Calculated properties

formula	system	theory	remark	bond length d(O-Ga) [Å]	bond length d(O-In) [Å]	length of the O-Ga bond to the adsorbed species [Å]
bare amorphous InGaZnO4	surface O atom (bonded to Ga and In, and to Ga of the adsorbate; 0.1 Å below the adsorbate-free surface's top heavy atom) beside intact adsorbed GaMe3, coverage 0.86 per nm²	r2SCAN+rVV10	one small patch, and a learned potential made the glass; at best metastable, as a reacted form is lower	1.81	2.06	2.00